Relaxed structures from a DFT study of the reaction O-H* + SiMe2(OMe)2 → O-SiMe2(OMe)* + MeOH (first ligand exchange) on α-cristobalite SiO2(101) with 4.9 single silanols per nm²

They can include metastable forms, forms that only their symmetry keeps from distorting, and reference structures, such as a clean host or a free molecule. Many lattices were held, and may come from another functional. Learned potentials proposed many of the starting structures, and made any amorphous part.

A slab (4 C, 28 H, 66 O and 33 Si atoms), relaxed in r2SCAN+rVV10 with the first 40 atoms held:
131
Lattice="12.8567 0 0 -2.0524 12.6918 0 0 0 27.5" pbc="T T F"
H 7.08 2.814 6
H 3.353 5.987 6
H -0.375 9.16 6
H 8.755 12.333 6
H 1.73 0.184 6.474
H 10.859 3.357 6.474
H 7.132 6.53 6.474
H 3.405 9.703 6.474
O 5.86 1.102 7.332
O 2.133 4.275 7.332
O 11.262 7.448 7.332
O 7.535 10.621 7.332
Si 6.589 2.542 7.355
Si 2.862 5.715 7.355
Si -0.866 8.888 7.355
Si 8.264 12.061 7.355
Si 2.254 0.294 7.843
O 9.266 0.518 7.774
Si 11.383 3.467 7.843
O 5.539 3.691 7.774
Si 7.656 6.64 7.843
O 1.812 6.864 7.774
Si 3.929 9.813 7.843
O 10.942 10.037 7.774
O 0 2.816 7.898
O 9.129 5.989 7.898
O 5.402 9.162 7.898
O 1.675 12.335 7.898
Si 5.232 0.017 8.345
O 2.383 1.84 8.29
Si 1.505 3.19 8.345
O 11.512 5.013 8.29
Si 10.634 6.363 8.345
O 7.785 8.186 8.29
Si 6.907 9.536 8.345
O 4.058 11.358 8.29
O 7.806 2.577 8.414
O 4.078 5.75 8.414
O 0.351 8.923 8.414
O 9.48 12.096 8.414
Si 1.644 8.062 8.849
Si 10.779 11.239 8.847
Si 9.108 1.721 8.852
O 10.41 2.677 8.865
Si 5.379 4.894 8.855
O 6.682 5.85 8.864
O 2.953 9.014 8.869
O -0.772 12.191 8.868
O 5.247 0.653 9.824
O 1.563 3.82 9.831
O 10.689 7.016 9.816
O 6.904 10.13 9.854
O 1.379 7.469 10.326
O 10.553 10.664 10.338
O 8.938 1.157 10.357
O 5.211 4.332 10.36
O 0.164 2.099 11.22
O 9.245 5.32 11.193
Si 4.641 0.396 11.294
Si 0.922 3.529 11.278
Si 10.036 6.732 11.253
Si 6.311 9.91 11.343
O 1.848 11.648 11.305
O 5.512 8.511 11.406
O -0.131 4.706 11.624
O 9.01 7.923 11.612
O 3.601 1.577 11.654
O 5.331 11.138 11.716
Si 1.946 7.609 11.834
Si -1.729 10.83 11.841
Si 9.464 1.372 11.875
Si 5.699 4.535 11.893
O 3.411 6.948 11.9
O -0.258 10.185 11.941
O 10.93 0.738 12.092
O 7.181 3.921 12.119
O 9.583 2.938 12.262
Si 8.726 4.303 12.347
O 5.801 6.085 12.327
O 2.096 9.164 12.256
Si 1.267 10.546 12.34
O -1.603 12.382 12.269
O 5.85 0.479 12.358
Si 12.482 1.074 12.36
O 2.061 3.54 12.428
O 11.195 6.726 12.38
Si 4.872 7.415 12.426
O 7.525 9.926 12.423
Si 8.845 9.058 12.75
Si 3.405 2.712 12.798
O 4.673 3.716 12.836
Si -0.352 5.849 12.75
O 0.931 6.828 12.832
O 10.123 10.037 12.832
Si 5.1 12.316 12.797
O 8.428 0.621 12.858
O -0.17 1.761 13.828
O 8.945 5.022 13.803
O 1.383 11.173 13.835
O 4.698 7.962 13.92
H 9.858 4.993 14.131
H 0.718 1.675 14.203
O -0.725 5.147 14.176
H 8.7 7.357 14.191
O 8.642 8.324 14.202
O 3.131 2.056 14.255
H -0.36 4.268 14.331
O 4.837 11.709 14.259
H 6.786 2.27 14.428
H 5.367 8.439 14.471
H 1.79 10.614 14.503
H 3.826 1.509 14.662
H 7.255 8.905 15.199
C 6.258 2.237 15.387
H 5.508 3.029 15.393
O 5.582 0.985 15.566
O 6.392 9.069 15.626
Si 4.387 12.264 15.739
H 3.373 10.044 16.069
H 8.681 0.508 16.184
H 6.971 2.415 16.198
H 2.191 11.346 16.402
H 6.36 7.166 16.503
C 3.234 11.036 16.514
C 5.933 12.544 16.717
C 6.312 8.226 16.776
H 6.435 11.582 16.854
H 5.35 8.419 17.254
H 7.113 8.455 17.485
H 3.423 10.943 17.587
H 7.788 0.284 17.702

A slab (4 C, 28 H, 66 O and 33 Si atoms), relaxed in r2SCAN+rVV10 with the first 40 atoms held:
131
Lattice="12.8567 0 0 -2.0524 12.6918 0 0 0 27.5" pbc="T T F"
H 7.08 2.814 6
H 3.353 5.987 6
H -0.375 9.16 6
H 8.755 12.333 6
H 1.73 0.184 6.474
H 10.859 3.357 6.474
H 7.132 6.53 6.474
H 3.405 9.703 6.474
O 5.86 1.102 7.332
O 2.133 4.275 7.332
O 11.262 7.448 7.332
O 7.535 10.621 7.332
Si 6.589 2.542 7.355
Si 2.862 5.715 7.355
Si -0.866 8.888 7.355
Si 8.264 12.061 7.355
Si 2.254 0.294 7.843
O 9.266 0.518 7.774
Si 11.383 3.467 7.843
O 5.539 3.691 7.774
Si 7.656 6.64 7.843
O 1.812 6.864 7.774
Si 3.929 9.813 7.843
O 10.942 10.037 7.774
O 0 2.816 7.898
O 9.129 5.989 7.898
O 5.402 9.162 7.898
O 1.675 12.335 7.898
Si 5.232 0.017 8.345
O 2.383 1.84 8.29
Si 1.505 3.19 8.345
O 11.512 5.013 8.29
Si 10.634 6.363 8.345
O 7.785 8.186 8.29
Si 6.907 9.536 8.345
O 4.058 11.358 8.29
O 7.806 2.577 8.414
O 4.078 5.75 8.414
O 0.351 8.923 8.414
O 9.48 12.096 8.414
Si 9.109 1.72 8.848
Si 1.644 8.065 8.849
Si 10.777 11.239 8.847
O 10.41 2.678 8.865
Si 5.379 4.895 8.858
O 6.684 5.847 8.867
O 2.954 9.012 8.871
O -0.773 12.189 8.868
O 1.561 3.833 9.823
O 10.662 6.995 9.828
O 6.915 10.176 9.829
O 5.278 0.597 9.852
O 8.933 1.134 10.335
O 1.372 7.493 10.335
O 10.544 10.655 10.333
O 5.199 4.355 10.375
O 0.216 2.058 11.197
O 9.284 5.248 11.229
O 5.499 8.5 11.248
Si 4.659 0.315 11.313
Si 0.927 3.511 11.264
Si 10.022 6.693 11.272
Si 6.263 9.947 11.291
O 1.776 11.609 11.291
O 3.647 1.542 11.635
O -0.148 4.659 11.632
O 8.975 7.861 11.645
O 5.261 11.135 11.691
Si 1.919 7.615 11.85
Si 9.45 1.27 11.859
Si 5.686 4.533 11.912
O 3.403 6.99 11.911
Si 11.072 10.794 11.853
O 10.956 0.716 12.045
O -0.324 10.115 11.989
O 7.164 3.93 12.135
Si 12.498 1.05 12.336
O 9.507 2.829 12.307
Si 4.896 7.448 12.319
O 2.038 9.158 12.333
Si 1.194 10.538 12.349
O -1.604 12.342 12.288
O 2.089 3.543 12.391
Si 8.726 4.237 12.375
O 5.77 6.09 12.364
O 11.201 6.706 12.382
O 7.451 9.878 12.4
O 5.772 0.295 12.475
O 8.494 0.392 12.787
Si 3.409 2.68 12.758
Si -0.362 5.811 12.751
O 0.932 6.781 12.829
Si 8.766 9.015 12.771
O 10.036 10.022 12.821
O 4.668 3.694 12.853
Si 5.064 12.208 12.999
O -0.161 1.765 13.794
O 8.947 4.942 13.835
O 4.797 8.212 13.75
H 4.812 9.834 13.761
O 1.315 11.265 13.811
H 0.744 1.734 14.139
O 4.897 10.786 14.056
O 3.074 1.97 14.19
H 9.863 4.953 14.151
O -0.722 5.105 14.178
O 8.554 8.324 14.226
H 3.461 1.094 14.321
H -0.416 4.195 14.29
H 8.634 7.363 14.255
H 6.567 2.133 14.381
H 5.377 8.286 14.54
H 1.12 10.72 14.577
O 6.973 0.136 14.681
H 8.232 1.782 14.906
H 7.67 11.761 14.912
C 7.182 1.496 15.024
Si 5.436 11.13 15.68
O 5.671 9.434 15.881
C 7.169 11.774 15.886
H 6.878 1.646 16.063
H 9.249 0.112 16.247
H 3.151 11.382 16.478
H 7.761 11.154 16.563
H 7.404 8.789 16.816
C 6.335 8.914 17.018
C 4.131 11.49 16.954
H 5.906 7.937 17.263
H 4.189 12.51 17.34
H 4.17 10.796 17.797
H 6.217 9.562 17.895

A slab (4 C, 28 H, 66 O and 33 Si atoms), relaxed in r2SCAN+rVV10 with the first 40 atoms held:
131
Lattice="12.8567 0 0 -2.0524 12.6918 0 0 0 27.5" pbc="T T F"
H 7.08 2.814 6
H 3.353 5.987 6
H -0.375 9.16 6
H 8.755 12.333 6
H 1.73 0.184 6.474
H 10.859 3.357 6.474
H 7.132 6.53 6.474
H 3.405 9.703 6.474
O 5.86 1.102 7.332
O 2.133 4.275 7.332
O 11.262 7.448 7.332
O 7.535 10.621 7.332
Si 6.589 2.542 7.355
Si 2.862 5.715 7.355
Si -0.866 8.888 7.355
Si 8.264 12.061 7.355
Si 2.254 0.294 7.843
O 9.266 0.518 7.774
Si 11.383 3.467 7.843
O 5.539 3.691 7.774
Si 7.656 6.64 7.843
O 1.812 6.864 7.774
Si 3.929 9.813 7.843
O 10.942 10.037 7.774
O 0 2.816 7.898
O 9.129 5.989 7.898
O 5.402 9.162 7.898
O 1.675 12.335 7.898
Si 5.232 0.017 8.345
O 2.383 1.84 8.29
Si 1.505 3.19 8.345
O 11.512 5.013 8.29
Si 10.634 6.363 8.345
O 7.785 8.186 8.29
Si 6.907 9.536 8.345
O 4.058 11.358 8.29
O 7.806 2.577 8.414
O 4.078 5.75 8.414
O 0.351 8.923 8.414
O 9.48 12.096 8.414
Si 1.646 8.065 8.85
Si 10.776 11.239 8.845
Si 9.107 1.718 8.853
O 10.409 2.675 8.865
Si 5.378 4.894 8.855
O 6.683 5.847 8.867
O 2.954 9.014 8.87
O -0.772 12.188 8.868
O 5.279 0.609 9.845
O 1.565 3.838 9.821
O 10.665 6.991 9.829
O 6.914 10.178 9.83
O 8.924 1.134 10.343
O 1.399 7.492 10.343
O 10.536 10.656 10.328
O 5.189 4.345 10.366
O 0.226 2.058 11.189
O 9.293 5.241 11.231
O 5.495 8.503 11.233
Si 4.675 0.317 11.31
Si 0.935 3.511 11.264
Si 10.028 6.686 11.276
Si 6.284 9.94 11.301
O 1.806 11.604 11.285
O 3.65 1.53 11.645
O -0.137 4.658 11.637
O 8.983 7.853 11.649
O 5.297 11.125 11.737
Si 11.081 10.796 11.84
Si 9.456 1.266 11.866
Si 5.688 4.52 11.897
Si 1.918 7.62 11.866
O -0.312 10.116 11.946
O 10.965 0.712 12.02
O 3.401 6.992 11.983
O 7.166 3.914 12.105
Si 12.503 1.047 12.323
O 9.517 2.827 12.309
O 5.769 6.079 12.343
Si 4.914 7.448 12.305
O 2.04 9.162 12.348
Si 1.195 10.543 12.334
O -1.59 12.344 12.276
O 2.098 3.54 12.389
Si 8.724 4.229 12.37
O 11.207 6.697 12.384
O 7.477 9.853 12.397
O 5.803 0.307 12.45
O 8.514 0.4 12.823
Si 3.415 2.674 12.761
Si -0.359 5.805 12.76
O 0.929 6.786 12.839
Si 8.799 9.007 12.78
O 10.062 10.023 12.818
O 4.676 3.688 12.851
Si 5.08 12.219 13.019
O 5.041 8.28 13.707
O -0.167 1.764 13.782
O 8.899 4.931 13.834
H 4.896 9.876 13.844
O 1.277 11.276 13.795
H 0.73 1.723 14.144
O 4.819 10.84 14.098
O 3.083 1.978 14.2
H 9.808 4.989 14.166
O -0.707 5.097 14.187
O 8.671 8.338 14.249
H 3.468 1.104 14.339
H 6.582 2.2 14.296
H -0.429 4.178 14.285
H 8.458 7.399 14.276
H 4.757 8.055 14.602
H 1.018 10.746 14.554
O 6.919 0.202 14.674
C 7.113 1.565 15.011
H 8.177 1.821 14.999
Si 4.79 11.267 15.8
H 7.225 11.436 15.816
H 2.473 12.023 15.82
H 6.708 1.744 16.01
O 4.612 9.583 16.118
C 6.445 11.651 16.556
C 3.237 11.929 16.598
H 8.598 0.011 16.837
H 5.43 0.233 17.026
C 4.7 9.092 17.439
H 6.658 11.038 17.435
H 2.846 11.272 17.378
H 4.004 8.257 17.564
H 5.715 8.735 17.656
H 4.444 9.853 18.189

A slab (4 C, 28 H, 66 O and 33 Si atoms), relaxed in r2SCAN+rVV10 with the first 40 atoms held:
131
Lattice="12.8567 0 0 -2.0524 12.6918 0 0 0 27.5" pbc="T T F"
H 7.08 2.814 6
H 3.353 5.987 6
H -0.375 9.16 6
H 8.755 12.333 6
H 1.73 0.184 6.474
H 10.859 3.357 6.474
H 7.132 6.53 6.474
H 3.405 9.703 6.474
O 5.86 1.102 7.332
O 2.133 4.275 7.332
O 11.262 7.448 7.332
O 7.535 10.621 7.332
Si 6.589 2.542 7.355
Si 2.862 5.715 7.355
Si -0.866 8.888 7.355
Si 8.264 12.061 7.355
Si 2.254 0.294 7.843
O 9.266 0.518 7.774
Si 11.383 3.467 7.843
O 5.539 3.691 7.774
Si 7.656 6.64 7.843
O 1.812 6.864 7.774
Si 3.929 9.813 7.843
O 10.942 10.037 7.774
O 0 2.816 7.898
O 9.129 5.989 7.898
O 5.402 9.162 7.898
O 1.675 12.335 7.898
Si 5.232 0.017 8.345
O 2.383 1.84 8.29
Si 1.505 3.19 8.345
O 11.512 5.013 8.29
Si 10.634 6.363 8.345
O 7.785 8.186 8.29
Si 6.907 9.536 8.345
O 4.058 11.358 8.29
O 7.806 2.577 8.414
O 4.078 5.75 8.414
O 0.351 8.923 8.414
O 9.48 12.096 8.414
Si 5.381 4.894 8.846
Si 1.647 8.061 8.849
Si 9.106 1.72 8.852
O 10.408 2.676 8.866
O 6.68 5.852 8.864
O 2.952 9.016 8.867
Si 10.782 11.238 8.855
O -0.775 12.197 8.865
O 5.219 0.657 9.828
O 1.539 3.816 9.832
O 10.657 7.015 9.82
O 6.929 10.161 9.831
O 5.217 4.3 10.337
O 1.427 7.436 10.321
O 8.917 1.146 10.351
O 10.608 10.662 10.356
O 0.063 2.16 11.245
O 9.205 5.358 11.237
Si 4.579 0.429 11.293
Si 0.866 3.568 11.272
Si 9.992 6.776 11.263
O 5.45 8.557 11.303
Si 6.26 9.956 11.283
O 1.745 11.701 11.295
O -0.155 4.781 11.593
O 8.976 7.979 11.61
O 5.266 11.192 11.576
O 3.573 1.642 11.657
Si 1.939 7.648 11.842
Si 9.403 1.365 11.88
Si 5.693 4.555 11.862
Si 11.089 10.867 11.892
O 3.403 7.002 12.041
O 10.865 0.732 12.13
O -0.303 10.246 12.149
O 9.542 2.934 12.245
O 7.154 3.927 12.155
O 5.826 6.124 12.202
O 2.08 9.22 12.157
O -1.653 12.435 12.267
O 5.771 0.461 12.384
Si 12.411 1.111 12.376
O 1.998 3.566 12.426
Si 8.704 4.308 12.368
O 11.156 6.779 12.387
Si 4.918 7.454 12.37
O 7.43 9.965 12.403
Si 1.257 10.592 12.38
Si -0.383 5.907 12.735
Si 5.037 12.287 12.747
Si 3.372 2.784 12.795
O 4.622 3.813 12.814
O 0.894 6.894 12.827
Si 8.753 9.104 12.76
O 10.022 10.104 12.838
O 8.348 0.619 12.852
O 8.943 4.969 13.846
O -0.249 1.787 13.852
O 4.98 8.017 13.885
O 1.527 11.132 13.887
H 9.871 4.994 14.13
O 4.793 11.487 14.13
H 0.631 1.692 14.239
O -0.75 5.18 14.151
O 8.457 8.395 14.193
H 5.786 8.455 14.181
H 2.455 11.099 14.16
O 3.154 2.172 14.275
H -0.36 4.31 14.304
H 8.697 7.466 14.283
H 3.94 2.111 14.854
H 6.905 3.454 14.911
H 4.997 11.989 14.953
H 5.36 4.249 15.267
H 8.771 1.819 15.547
H 9.34 0.141 15.59
C 6.105 3.551 15.649
O 5.463 2.286 15.862
H 2.226 12.365 16.01
C 8.729 0.88 16.108
O 7.392 0.375 16.171
H 6.516 3.943 16.584
Si 6.079 1.12 16.86
C 2.709 12.53 16.978
H 9.127 1.033 17.115
H 3.11 11.575 17.327
H 3.981 0.153 17.677
H 7.466 2.544 18.361
C 6.619 1.861 18.472
H 5.802 2.417 18.939
H 6.926 1.07 19.163

A slab (4 C, 28 H, 66 O and 33 Si atoms), relaxed in r2SCAN+rVV10 with the first 40 atoms held:
131
Lattice="12.8567 0 0 -2.0524 12.6918 0 0 0 27.5" pbc="T T F"
H 7.08 2.814 6
H 3.353 5.987 6
H -0.375 9.16 6
H 8.755 12.333 6
H 1.73 0.184 6.474
H 10.859 3.357 6.474
H 7.132 6.53 6.474
H 3.405 9.703 6.474
O 5.86 1.102 7.332
O 2.133 4.275 7.332
O 11.262 7.448 7.332
O 7.535 10.621 7.332
Si 6.589 2.542 7.355
Si 2.862 5.715 7.355
Si -0.866 8.888 7.355
Si 8.264 12.061 7.355
Si 2.254 0.294 7.843
O 9.266 0.518 7.774
Si 11.383 3.467 7.843
O 5.539 3.691 7.774
Si 7.656 6.64 7.843
O 1.812 6.864 7.774
Si 3.929 9.813 7.843
O 10.942 10.037 7.774
O 0 2.816 7.898
O 9.129 5.989 7.898
O 5.402 9.162 7.898
O 1.675 12.335 7.898
Si 5.232 0.017 8.345
O 2.383 1.84 8.29
Si 1.505 3.19 8.345
O 11.512 5.013 8.29
Si 10.634 6.363 8.345
O 7.785 8.186 8.29
Si 6.907 9.536 8.345
O 4.058 11.358 8.29
O 7.806 2.577 8.414
O 4.078 5.75 8.414
O 0.351 8.923 8.414
O 9.48 12.096 8.414
Si 9.108 1.72 8.85
Si 5.38 4.894 8.848
Si 1.648 8.061 8.85
O 10.407 2.678 8.865
O 6.68 5.852 8.864
O 2.952 9.017 8.867
Si 10.782 11.238 8.854
O -0.774 12.196 8.865
O 5.217 0.659 9.828
O 1.537 3.84 9.818
O 10.66 7.012 9.821
O 6.901 10.169 9.834
O 8.931 1.143 10.348
O 5.22 4.302 10.341
O 1.435 7.442 10.325
O 10.606 10.662 10.354
O 0.069 2.177 11.224
O 9.181 5.386 11.249
Si 4.584 0.443 11.299
Si 0.858 3.592 11.253
Si 9.989 6.791 11.264
O 5.451 8.564 11.324
Si 6.257 9.967 11.3
O 1.763 11.71 11.316
O -0.17 4.798 11.573
O 8.989 8.009 11.597
O 5.26 11.188 11.648
O 3.566 1.65 11.655
Si 1.94 7.655 11.849
Si 9.422 1.385 11.872
Si 5.69 4.555 11.869
Si -1.76 10.879 11.886
O 10.883 0.758 12.14
O 3.403 7.01 12.06
O -0.297 10.253 12.137
O 9.556 2.959 12.216
O 7.151 3.927 12.17
O 5.824 6.125 12.208
O 2.082 9.226 12.171
O -1.638 12.45 12.244
O 5.781 0.495 12.382
Si 12.434 1.13 12.366
O 2.002 3.609 12.391
Si 8.7 4.318 12.371
O 11.148 6.786 12.394
Si 4.921 7.457 12.385
O 7.441 9.982 12.403
Si 1.259 10.599 12.391
Si -0.389 5.912 12.73
O 8.363 0.653 12.845
Si 3.355 2.803 12.781
O 4.618 3.816 12.822
O 0.889 6.897 12.827
Si 8.764 9.123 12.757
O 10.033 10.123 12.842
Si 5.046 12.33 12.778
O -0.193 1.812 13.834
O 8.944 4.953 13.859
O 4.994 8.011 13.904
O 1.498 11.135 13.904
H 9.875 4.977 14.136
O -0.748 5.17 14.141
H 0.698 1.729 14.201
H 5.814 8.419 14.204
O 8.457 8.403 14.181
H 2.417 11.121 14.205
O 4.81 11.618 14.213
O 3.097 2.19 14.254
H -0.356 4.3 14.287
H 8.758 7.495 14.296
H 3.815 2.338 14.907
H 4.921 12.23 14.973
H 6.526 4.082 15.092
H 8.372 2.422 15.253
H 4.902 4.717 15.42
H 9.158 0.856 15.529
C 5.693 4.07 15.8
H 4.153 0.032 15.879
C 8.439 1.569 15.935
O 5.162 2.747 15.936
O 7.175 0.906 16.05
Si 5.852 1.535 16.824
H 6.031 4.452 16.768
C 4.597 0.188 16.867
H 8.787 1.91 16.914
H 2.984 11.935 17.197
H 3.782 0.438 17.552
H 7.149 2.959 18.411
C 6.37 2.195 18.48
H 5.517 2.641 18.998
H 6.758 1.388 19.107

A slab (4 C, 28 H, 66 O and 33 Si atoms), relaxed in r2SCAN+rVV10 with the first 40 atoms held:
131
Lattice="12.8567 0 0 -2.0524 12.6918 0 0 0 27.5" pbc="T T F"
H 7.08 2.814 6
H 3.353 5.987 6
H -0.375 9.16 6
H 8.755 12.333 6
H 1.73 0.184 6.474
H 10.859 3.357 6.474
H 7.132 6.53 6.474
H 3.405 9.703 6.474
O 5.86 1.102 7.332
O 2.133 4.275 7.332
O 11.262 7.448 7.332
O 7.535 10.621 7.332
Si 6.589 2.542 7.355
Si 2.862 5.715 7.355
Si -0.866 8.888 7.355
Si 8.264 12.061 7.355
Si 2.254 0.295 7.843
O 9.267 0.518 7.773
Si 11.383 3.467 7.843
O 5.539 3.691 7.773
Si 7.656 6.64 7.843
O 1.812 6.864 7.773
Si 3.929 9.813 7.843
O 10.941 10.037 7.773
O 0 2.816 7.898
O 9.129 5.989 7.898
O 5.402 9.162 7.898
O 1.675 12.335 7.898
Si 5.232 0.017 8.345
O 2.383 1.84 8.29
Si 1.505 3.19 8.345
O 11.512 5.013 8.29
Si 10.634 6.363 8.345
O 7.785 8.186 8.29
Si 6.907 9.536 8.345
O 4.058 11.358 8.29
O 7.806 2.577 8.414
O 4.078 5.75 8.414
O 0.351 8.923 8.414
O 9.481 12.096 8.414
Si 10.776 11.238 8.85
Si 9.107 1.72 8.853
O 10.409 2.677 8.863
Si 5.377 4.892 8.856
O 6.681 5.847 8.865
Si 1.651 8.067 8.857
O 2.956 9.019 8.867
O -0.774 12.189 8.867
O 5.266 0.631 9.836
O 1.536 3.828 9.825
O 10.667 7.004 9.823
O 6.92 10.174 9.825
O 10.531 10.662 10.338
O 8.928 1.155 10.354
O 5.178 4.326 10.358
O 1.453 7.517 10.367
O 0.093 2.139 11.227
O 9.179 5.335 11.204
O 5.452 8.514 11.239
Si 4.602 0.388 11.284
Si 0.867 3.563 11.263
Si 9.977 6.744 11.251
Si 6.243 9.932 11.264
O 1.724 11.684 11.256
O 3.594 1.616 11.588
O -0.161 4.766 11.592
O 8.959 7.951 11.582
O 5.235 11.142 11.604
Si 9.39 1.376 11.892
Si 5.641 4.531 11.899
Si 1.901 7.72 11.912
Si 11.031 10.845 11.865
O -0.359 10.203 12.038
O 7.119 3.934 12.142
O 10.862 0.767 12.152
O 3.376 7.117 12.165
O 9.508 2.944 12.27
O 5.745 6.099 12.284
O 1.996 9.274 12.344
O -1.692 12.405 12.268
O 5.749 0.393 12.423
Si 12.417 1.113 12.374
O 2.02 3.583 12.398
Si 8.666 4.316 12.364
O 11.126 6.738 12.392
Si 4.927 7.486 12.385
O 7.408 9.936 12.386
Si 1.158 10.661 12.382
Si -0.402 5.882 12.741
Si 8.719 9.061 12.737
O 8.329 0.606 12.827
Si 3.344 2.715 12.75
O 4.598 3.736 12.848
O 0.852 6.9 12.84
O 9.993 10.057 12.833
Si 5.043 12.252 12.78
O -0.186 1.808 13.831
O 8.895 5.041 13.812
O 5.15 8.189 13.844
O 1.307 11.433 13.794
H 0.732 1.779 14.146
O 8.372 8.318 14.146
O 2.993 1.962 14.151
H 9.794 4.98 14.166
O -0.723 5.139 14.158
H 8.687 7.41 14.248
H 6.063 8.196 14.168
H 4.865 10.572 14.234
O 4.916 11.535 14.223
H 3.352 1.071 14.272
H -0.417 4.227 14.251
H -1.289 8.66 14.54
H 1.279 10.875 14.616
H 2.967 9.105 15.018
H -0.98 11.973 14.956
H 1.768 7.828 15.289
H 10.423 11.005 15.302
H -0.82 7.317 15.593
C -1.245 8.326 15.581
C 2.198 8.748 15.702
C -1.659 11.638 15.749
O 1.207 9.772 15.837
H 10.584 8.259 15.953
H 10.721 12.512 16.196
Si -0.243 9.49 16.622
H 2.658 8.533 16.671
O -0.951 10.949 16.772
H 0.644 7.908 18.301
C 0.093 8.853 18.323
H -0.843 8.676 18.858
H 0.677 9.576 18.899

A slab (4 C, 28 H, 66 O and 33 Si atoms), relaxed in r2SCAN+rVV10 with the first 40 atoms held:
131
Lattice="12.8567 0 0 -2.0524 12.6918 0 0 0 27.5" pbc="T T F"
H 7.08 2.814 6
H 3.353 5.987 6
H -0.375 9.16 6
H 8.755 12.333 6
H 1.73 0.184 6.474
H 10.859 3.357 6.474
H 7.132 6.53 6.474
H 3.405 9.703 6.474
O 5.86 1.102 7.332
O 2.133 4.275 7.332
O 11.262 7.448 7.332
O 7.535 10.621 7.332
Si 6.589 2.542 7.355
Si 2.862 5.715 7.355
Si -0.866 8.888 7.355
Si 8.264 12.061 7.355
Si 2.254 0.295 7.843
O 9.267 0.518 7.773
Si 11.383 3.467 7.843
O 5.539 3.691 7.773
Si 7.656 6.64 7.843
O 1.812 6.864 7.773
Si 3.929 9.813 7.843
O 10.941 10.037 7.773
O 0 2.816 7.898
O 9.129 5.989 7.898
O 5.402 9.162 7.898
O 1.675 12.335 7.898
Si 5.232 0.017 8.345
O 2.383 1.84 8.29
Si 1.505 3.19 8.345
O 11.512 5.013 8.29
Si 10.634 6.363 8.345
O 7.785 8.186 8.29
Si 6.907 9.536 8.345
O 4.058 11.358 8.29
O 7.806 2.577 8.414
O 4.078 5.75 8.414
O 0.351 8.923 8.414
O 9.481 12.096 8.414
Si 10.777 11.239 8.849
Si 9.107 1.721 8.85
O 10.409 2.677 8.863
Si 5.377 4.89 8.854
O 6.679 5.847 8.866
Si 1.65 8.067 8.858
O 2.957 9.018 8.867
O -0.773 12.189 8.867
O 5.278 0.646 9.827
O 1.542 3.831 9.824
O 10.671 7.008 9.822
O 6.899 10.158 9.837
O 5.179 4.293 10.344
O 10.537 10.67 10.342
O 8.934 1.155 10.353
O 1.445 7.52 10.367
O 0.103 2.139 11.222
O 9.17 5.352 11.197
O 1.774 11.662 11.229
Si 4.61 0.387 11.268
Si 0.877 3.563 11.262
Si 9.983 6.752 11.252
O 5.473 8.52 11.324
Si 6.264 9.934 11.304
O 3.573 1.59 11.571
O -0.152 4.762 11.595
O 8.977 7.965 11.592
O 5.268 11.154 11.659
Si 9.414 1.396 11.881
Si 5.649 4.5 11.882
Si 1.911 7.706 11.909
Si 11.058 10.854 11.862
O -0.329 10.217 12.015
O 10.877 0.77 12.147
O 7.132 3.906 12.124
O 3.379 7.08 12.131
O 9.543 2.965 12.246
O 5.75 6.066 12.245
Si 8.67 4.32 12.349
O -1.669 12.414 12.269
O 5.761 0.429 12.403
Si 12.432 1.116 12.371
O 2.031 3.574 12.398
O 11.133 6.732 12.391
Si 4.924 7.445 12.414
O 2.011 9.258 12.353
O 7.454 9.954 12.4
Si 1.193 10.656 12.364
Si 3.347 2.691 12.739
Si -0.395 5.878 12.744
O 8.346 0.653 12.834
O 4.613 3.695 12.835
O 0.861 6.892 12.843
Si 8.759 9.073 12.754
O 10.035 10.067 12.842
Si 5.057 12.3 12.782
O -0.18 1.814 13.829
O 8.888 5.034 13.804
O 1.335 11.461 13.761
O 5.076 8.024 13.919
H 0.737 1.789 14.145
O 3.01 1.919 14.135
H 3.289 0.991 14.184
H -0.423 4.218 14.246
H 9.791 4.99 14.151
O -0.722 5.133 14.159
H 8.67 7.397 14.232
H 5.955 8.292 14.213
O 8.454 8.337 14.173
O 4.905 11.552 14.21
H -0.974 8.75 14.45
H 1.369 10.924 14.602
H -0.845 12.109 15.035
H 4.82 12.089 15.001
H 3.231 9.388 15.07
H 2.055 8.06 15.162
H 10.631 11.009 15.249
H -0.537 7.397 15.503
C -0.975 8.4 15.488
C 2.446 8.943 15.68
H 10.837 8.312 15.803
C -1.528 11.673 15.773
O 1.418 9.927 15.877
H 10.76 12.476 16.246
H 2.867 8.64 16.643
Si -0.044 9.554 16.601
O -0.811 10.981 16.787
H 0.848 7.943 18.249
C 0.264 8.866 18.288
H -0.681 8.638 18.786
H 0.805 9.586 18.909
